Simulation summary

| Crystal | Space group | Method | Result |
|---|---|---|---|
| YPd₄Sn₁₂ | No. 204 | DFT-r2SCAN | occupation n_5p per Sn atom 2.5; occupied Sn 5p band center relative to the Fermi level -2.88 eV |
| Cs₂Se₅ | No. 12 | r2SCAN+rVV10 | mean Bader atomic volume of cesium 37.5 Å3; mean Bader atomic volume of selenium 31.9 Å3 |
| Rb₃TlPu₂Te₆ | No. 12 | r2SCAN+rVV10 | V/N 39 Å^3/atom |
| Mg₂Rh₅B₃ | No. 127 | DFT-r2SCAN | R at λ = 450 nm 43 %; R at λ = 550 nm 46 %; R at λ = 633 nm 46 %; R at λ = 650 nm 46 % |